DFT results

Formula & Symmetry & Functional & Result & expt. \\
\hline
MgIn2S4 & R-3m, #166 & r²SCAN+rVV10 & density 3.83 g/cm³; energy above competing phases 38 meV/atom; cohesive energy 3.79 eV/atom & MgIn2S4 (spinel, Fd-3m): density 4.132 g/cm³ (X-ray density) \\
AgNiCoF6 & Cccm, #66 & r²SCAN+U & density 4.79 g/cm³ & - \\
Cs2MnV2O6Br2 & Cmm2 & DFT-r2SCAN & density 3.88 g/cm³; energy above competing phases 13 meV/atom; cohesive energy 4.90 eV/atom & - \\
Ag2Hg3S4 & P-1, #2 & r²SCAN+rVV10 & density 7.73 g/cm³; energy above competing phases 24 meV/atom; cohesive energy 2.49 eV/atom & - \\
Na2MgGeO4 & Pc & DFT-PBE & density 3.09 g/cm³; energy above competing phases -16 meV/atom; cohesive energy 4.50 eV/atom & - \\
TmTa3O6 & R32, #155 & DFT-r2SCAN & density 10.76 g/cm³; energy above competing phases 51 meV/atom & - \\
RbF & Amm2, #38 & r²SCAN+rVV10 & density 4.45 g/cm³; energy above competing phases 39 meV/atom; cohesive energy 3.74 eV/atom & RbF (Fm-3m): cohesive energy 3.68 eV per atom; RbF (rock salt, Fm-3m): density 3.843 g/cm³ (polycrystal) \\
Li2PdI6 & P-31m & r²SCAN+rVV10 & density 5.33 g/cm³; energy above competing phases 138 meV/atom; cohesive energy 2.39 eV/atom & - \\
Be(BF4)F & Cmc2_1, #36 & DFT-r2SCAN & density 2.17 g/cm³; energy above competing phases 12 meV/atom; cohesive energy 5.26 eV/atom & - \\
SrGa2Ge4 & Cmc2_1, #36 & DFT-r2SCAN & density 5.51 g/cm³; energy above competing phases -11 meV/atom; states at Fermi level 0.01 per eV per atom & - \\
BaSr2WO6 & R3 & DFT-r2SCAN & density 6.38 g/cm³; energy above competing phases 19 meV/atom; cohesive energy 6.04 eV/atom & - \\
Si-XII & - & DFT-PBE & density 2.56 g/cm³; energy above competing phases 160 meV/atom; cohesive energy 4.40 eV/atom; states at Fermi level 0.05 per eV per atom & Si (Fd-3m): cohesive energy 4.63 eV per atom (experimental); Si (diamond cubic, Fd-3m): density 2329 kg/m³ (298 K) \\
CoB2O4 & I-4, #82 & r²SCAN+U & density 4.09 g/cm³ & - \\
NbAlB & Cmcm & DFT-PBE & density 5.67 g/cm³; energy above competing phases 80 meV/atom; cohesive energy 6.10 eV/atom; states at Fermi level 0.43 per eV per atom & - \\
SbF5 & Cc & r²SCAN+D4 & density 4.22 g/cm³ & - \\
SbSeOF7 & P1, #1 & r²SCAN+D3 & density 3.85 g/cm³ & - \\